We ran HSE on a substitutional Tc impurity at the Al site in wurtzite AlN (net spin 4 μB at charge 0 and 5 μB at charge -1, in a metastable form at charge 0) (remark: from an extrapolated curve; such barriers missed their lab check, and real ones can be far lower) and found that its classical activation energy for hole capture at charge -1, from the CC diagram is 2.16 eV. When the reactant complex of the gas-phase abstraction Cu(P(CH3)3)(acac) + OH → Cu(CH3C(O)CHC(CH2)O)(P(CH3)3) + H2O (doublet; acac: acetylacetonate) is calculated with PW6B95-D3(BJ)//ωB97X-D3(BJ) (remark: not checked against measurements), the relative enthalpy at 298 K (vs. separated reactants) is -196.0 kJ mol⁻¹. We ran G0W0@ωB97X-D3(BJ)//ωB97X-D3(BJ) on gaseous La(NH2)(NEtMe)2 (name: amidobis(ethylmethylamido)lanthanum) (remark: not checked against measurements) and found that its ionisation energy of occupied level 13, counted from the highest, degenerate levels grouped is 14.7 eV, its ionisation energy of occupied level 14, counted from the highest, degenerate levels grouped is 14.8 eV, its ionisation energy of occupied level 15, counted from the highest, degenerate levels grouped is 15.2 eV, its ionisation energy of occupied level 16, counted from the highest, degenerate levels grouped is 15.6 eV, its ionisation energy of occupied level 17, counted from the highest, degenerate levels grouped is 18.7 eV and its ionisation energy of occupied level 18, counted from the highest, degenerate levels grouped is 21.0 eV. When In substituted at the Ta position in non-crystalline Ta$_{50}$Si$_{20}$N$_{30}$ (mean over sites) is calculated with RPBE on r2SCAN geometries (remark: not checked against measurements; a learned potential made the glass; sites were chosen for an easy hop of the host's atom), the vacancy binding energy, E$_b$, with a neighbouring Ta vacancy (positive if attractive) is 0.57 eV. We ran HSE06 on r2SCAN geometries on an O atom (bonded to 2 Ga and 1 Zn; 3.81 Å from the defect) at an O vacancy (charge +2; the missing O was bonded to 1 Ga and 2 Zn; nearest metals Zn at 2.1 Å, Zn at 2.1 Å, Ga at 2.5 Å, Zn at 2.9 Å and Zn at 3.3 Å) in amorphous Ga-Zn mixed oxide with a molar Ga-to-Zn ratio of 1:2 (remark: such values missed their lab check; a learned potential made the glass; includes a lasting rearrangement of the glass) and found that its ¹⁷O quadrupole coupling constant (C_Q) is 5.80 MHz. We ran DD-PBE0 on HSE06 geometries on C on N's site next to C on N's site in h-BN (space group P63/mmc) (at the measured lattice, charge -1, spin 1/2, about C2v symmetry, nucleus: N with 3 B at 1.43 to 1.46 Å, 2.54 Å from the atom with the most spin, mean of 2 alike) and found that its isotropic hyperfine parameter A$_{iso}$ of ¹⁴N is 0.20 MHz, its nitrogen-14 anisotropic hyperfine parameter (A∥ − a)/2 is 0.83 MHz, its ¹⁴N NQCC is -0.50 MHz and its Voronoi spin population of the atom is 0.016 electrons. When a substitutional P impurity at the Al site in cubic ordered Ga$_{0.875}$Al$_{0.125}$As (space group F$\bar{4}$3m, no. 216) (an ordered alloy, in the growth that favours it most, with chemical potentials relative to the elements of -0.24 eV for P and -1.25 eV for Al) is calculated with r2SCAN with HSE06 band edges (remark: not checked against measurements), the charge-state +2 formation energy (E$_F$ at the VB maximum) is 0.69 eV, the charge-state +1 formation energy (E$_F$ at the VB maximum) is 1.30 eV, the charge-state 0 formation energy (E$_F$ at the VB maximum) is 2.31 eV, the charge-state -1 formation energy (E$_F$ at the VB maximum) is 3.83 eV and the defect formation energy E^f for a mid-gap Fermi level is 2.05 eV. We ran r2SCAN+rVV10 on an unsupported (110) nanosheet of 4 cation layers taken from the Pbcn polymorph of GeO$_2$ (isostructural with α-PbO$_2$) (indexed on a 4.3 × 5.3 × 4.8 Å cell, with 2 H2O taken up on each face per 33 Å² cell) (remark: not checked against measurements) and found that its cation Bader charge averaged over cation layer 1 on both sides (layer 1 = outermost) is 2.57 e and its cation Bader charge averaged over cation layer 2 on both sides (layer 1 = outermost) is 2.59 e.